Simulation summary

[r2SCAN+rVV10] Ca-Zr co-doped wurtzite AlN with 16.7% Ca and 16.7% Zr on the cation sites, (0001) film, -1% biaxial strain, one Al32Ca8Zr8N48 SQS, lowest-barrier unconstrained switching path found, 48 f.u. (remark: not checked against measurements): polarisation switching barrier = 26.3 meV per formula unit
[rev-vdW-DF2] atomic sulfur incorporated interstitially just below the (110)-oriented Ta surface, 1.6 sulfur atoms per nm², in the most stable of the sites lying up to 2.15 Å under the surface (remark: a host atom moved far off its site): height of the sulfur atom over the uppermost atoms of the pristine surface = -0.51 Å, minimum S–Ta interatomic distance = 2.29 Å, QTAIM charge of S = -1.43 e
[DFT-r2SCAN] Ca at the Σ3 (111)[1-10] symmetric tilt grain boundary in bcc Mo, one solute atom per 0.69 nm² (remark: this method missed its lab check): ΔE_seg for the most stable segregation site, bulk Mo substitutional reference (negative = attractive) = -1.29 eV
[DFT-r2SCAN] rhombohedral LaAlO3 in R-3c, F on O's site next to a vacancy of La, charge -2, atom: O with 2 Al at 1.86 to 1.87 Å and 3 La at 2.53 to 2.66 Å, 2.7 Å from the defect: ground-state Bader charge of O = -1.55 e, change in O Bader charge relative to the perfect crystal = 0.00 e
[harmonic transition-state theory on rev-vdW-DF2] *AlFI → *AlF + *I on NiAl(100) (Al-terminated) (remark: this method missed its lab check on barriers; the saddle is mainly another motion than the bond's breaking): log10 k_f(200 °C) in s⁻¹ = 12.0, log10 k_f(300 °C) in s⁻¹ = 12.1, log10 k_f(400 °C) in s⁻¹ = 12.1, lg(k_rev/s⁻¹) at 300 °C, site-normalised, unit coverages = 6.7
[HSE06-D3(BJ)//r2SCAN+rVV10] α-cristobalite SiO2(101) with 4.9 single silanols per nm², reaction O-SiHCl2* + NH3 → O-SiHCl(NH2)* + HCl (co-reactant's ligand exchange; following O-H* + SiHCl3 → O-SiHCl2* + HCl; the grafted Si is bonded to one O of the surface), 1.63 nm² cell (remark: r2SCAN+rVV10 missed its lab check on barriers): activation energy (largest minimum-to-saddle rise) = 0.53 eV, relative energy of the transition state (zero = separated reactants) = -0.20 eV
[optB88-vdW//rev-vdW-DF2] reaction Pt(MeCp)(CH3)3* + H* → Pt(MeCp)(CH3)2* + CH4* on Pt(111) (remark: the same calculation in rev-vdW-DF2 missed its lab check): activation energy E_a (reference: reactants adsorbed separately) = 1.13 eV
[RPBE//r2SCAN+rVV10] (10-14) FeCl2, reaction Fe* + 2 Cl* + 2 pyridine(g) → Fe vacancy + FeCl2(py)2(g) (py = pyridine) at a top Fe atom (originally bonded to 5 Cl), 1.50 nm² slab cell (remark: not checked against measurements; includes a rearrangement of the surface; its electronic state is in doubt; the vacancy's form may be peculiar to r2SCAN+rVV10): total reaction energy per atom removed = -1.46 eV
[r2SCAN on HSE06 geometries] hexagonal La2O3 in P-3m1, Sn on La's site, charge 0, spin 1/2, about C3v symmetry, nucleus: Sn with 4 O at 2.09 to 2.10 Å, part of the defect and with the most spin (remark: this charge is never the stable one; the isotropic part lacks core polarization): isotropic ¹¹⁹Sn hyperfine coupling constant A_iso = -14081 MHz, ¹¹⁹Sn dipolar hyperfine coupling T (A∥ = a_iso + 2T) = -206 MHz
[r2SCAN+rVV10] H-covered Si(111), reaction GaCH3(g) + H* → GaH(CH3)* (insertion in a surface bond) at a surface Si atom, 1.15 nm² cell (remark: not checked against measurements): E_a from the adsorbed state = 0.46 eV, relative energy of the transition state (zero = separated reactants) = 0.12 eV, reverse activation energy = 1.44 eV, effective energy barrier (largest climb from any state to any later state on the path) = 0.46 eV
[RPBE on r2SCAN+rVV10 geometries] one Ta atom on a free-standing 1H-MoTe2 sheet with an O impurity on one Te site of the upper surface (remark: not checked against measurements; the top is a crossing of two electronic states; the path crosses beside the opening): through-sheet diffusion barrier from the deepest site = 4.29 eV
[r2SCAN+rVV10] bare monoclinic ZrO2(001), etch step *OH + *OH → *O + H2O(g) (H2O forming from OH and a neighbouring OH; once the site has reacted with 2 HBr), 1.07 nm² cell (remark: not checked against measurements; a higher saddle may lie on the way; the initial surface may have a lower form; the saddle covers only a later part of the step; the surface is metastable, as it has a lower form): activation barrier relative to the initial state = 0.24 eV, overall activation barrier including product desorption (maximum energy increase from any state to a subsequent one) = 1.53 eV
[DFT-HSE06] HfZrO4 in Pc, C on O's site next to Ti on Hf's site, polar orthorhombic phase, Hf and Zr in alternate (001) planes, charge +1, spin 1/2, on the O site with 2 Hf and 1 Zr at a mean 2.11 Å, about C1 symmetry (remark: this charge is never the stable one): total net spin on carbon atoms = 0.61 electrons, total net spin on hafnium atoms = 0.06 electrons, total net spin on oxygen atoms = 0.27 electrons, total net spin on titanium atoms = -0.04 electrons, total net spin on zirconium atoms = 0.10 electrons
[DD-r2SCAN] cubic GaAs, V_Ga-Be_Ga associate, total magnetic moment 0 μB for q = 0 and 1 μB for q = -1, metastable configuration at q = -1 (remark: the same atoms are lower as another defect; the spin is unsure; may be a broken-symmetry spin state; from an extrapolated curve; such values missed their lab check): reorganisation energy λ for q = 0, starting at the q = -1 equilibrium geometry = 0.17 eV, electron–phonon coupling strength (Huang–Rhys factor) in charge state 0, from the geometry of charge state -1 = 17
[rev-vdW-DF2] amorphous InGaZnO4 slab bearing 6.9 OH per square nanometer of surface, band of the bend of OH bonded to two Zn (the 3rd highest in wavenumber of 3 such; one mode per cell) at the reacting site before the step O-MoO2Cl* + H2O → O-MoO2(OH)* + HCl (earlier: MoO2Cl2 binds at O-H and loses Cl as HCl), 1.2 nm² per periodic cell (remark: not checked against measurements; one small patch, and a learned potential made the glass): per-cell infrared absorption intensity for light polarized normal to the surface = 18 km/mol
[DFT-r2SCAN] amorphous In-Zn oxide (In:Zn = 1:3), O atom (bonded to 3 In and 1 Zn; 3.48 Å from the defect) at interstitial H (charge +1; as a hydroxyl; nearest metals Zn at 2.4 Å, Zn at 2.5 Å, In at 2.6 Å, In at 2.9 Å and Zn at 2.9 Å) (remark: not checked against measurements; a learned potential made the glass; includes a lasting rearrangement of the glass; without the cell's charged background, about 0.2 eV higher per unit of positive charge; with the core hole its sign may differ): initial-state contribution to the O 1s binding energy shift from the average over O atoms in the defect-free film = 0.06 eV, initial-state O 1s core-level shift (CLS) from the same atom's binding energy in the pristine structure = 0.00 eV
[PW6B95-D3(BJ)//ωB97X-D3(BJ)] intermediate in the gas-phase ligand-exchange reaction PtF6 + BCl3 → PtClF5 + BCl2F, triplet, whose only reacting bonds are the old Pt-F and the new B-F (remark: not checked against measurements; strong spin-orbit coupling is left out): enthalpy relative to the separated reactants at 298 K = -83.4 kJ mol⁻¹
[DFT-r2SCAN] amorphous In-Ga-Zn oxide (In:Ga:Zn = 1:4:1), O atom (bonded to 1 In, 2 Ga and 1 Zn; 2.96 Å from the defect) at an O vacancy holding one H (charge +1; as H on metal; the missing O was bonded to 1 In and 2 Ga; nearest metals Ga at 1.8 Å, Ga at 1.9 Å, In at 2.4 Å, Ga at 3.2 Å and Ga at 3.5 Å) (remark: such values missed their lab check; a learned potential made the glass): ¹⁷O C_Q = -4.35 MHz, quadrupole asymmetry parameter η = 0.51
[PBE0-D3(BJ) on r2SCAN+rVV10 geometries] MgSiO3 (amorphous), reaction Si-O + HCl → Si-Cl + H-O of one molecule with one Si-O bond, single site picked for low TS energy, d(Si–O) = 1.63 Å, attacked Si coordination 4 O, leaving O coordination 1 Si + 2 Mg, angles to the bond at that O = 113°, 127° (remark: a learned potential made the glass; the molecule falls apart with no barrier; the attacked bond doesn't fully break): computed E_g (supercell, Γ, product state) = 6.27 eV
[LAK on r2SCAN geometries] amorphous In-Zn oxide (In:Zn = 5:1), O atom (bonded to 4 In; 3.97 Å from the defect) at interstitial H (charge -1; as H on metal; nearest metals In at 1.9 Å, In at 2.0 Å, Zn at 2.7 Å, In at 3.2 Å and In at 3.4 Å) (remark: such values missed their lab check; a learned potential made the glass; usually not the lowest form at this charge; the sign means little, as η is near 1): ¹⁷O C_Q = -1.87 MHz
[RPBE//r2SCAN+rVV10] HfF4 (100) with one HfF4 unit added, reaction HfH2* + F* + SiH4(g) → HfH3* + SiH3F(g) at the added Hf atom (originally bonded to 6 F), 1.52 nm² slab cell (remark: not checked against measurements): reaction energy of the ligand's uptake = 0.73 eV
[binary-encounter-Bethe (BEB) theory on G0W0 levels//ωB97X-D3(BJ)] gaseous Si(nBu)Cl3, name: butyltrichlorosilane (remark: not checked against measurements): electron kinetic energy at the ionisation cross-section peak (E_peak) = 70 eV
[DD-r2SCAN] HfSiO4 in I41/amd, B on Si's site next to N on O's site, in its lowest form at each charge (remark: the pair may not be bound; not checked against measurements): lowest eigenvalue of the elastic dipole tensor in charge state -2, with the Fermi level at the VBM (positive for lattice expansion) = -4.2 eV, middle eigenvalue of the elastic dipole tensor, charge state -2, E_F at the valence band maximum (positive for lattice expansion) = -3.0 eV, largest principal value of the elastic dipole tensor in charge state -2 with the Fermi level at the VBM (positive for lattice expansion) = -1.8 eV
[DFT-HSE06] HfO2 in Pca21, F on O's site next to Sr on Hf's site, charge 0, spin 1/2, on the O site with 3 Hf at a mean 2.10 Å, about C1 symmetry, nucleus: Sr with 7 O at 2.31 to 3.04 Å and 1 F at 2.44 Å, part of the defect, 2.33 Å from the atom with the most spin (remark: this charge is never the stable one; the electron may be partly the host's own; the isotropic part lacks core polarization): strontium-87 Fermi-contact hyperfine coupling = -19.1 MHz, axial hyperfine constant b(⁸⁷Sr) (with A∥ = a + 2b) = -7.06 MHz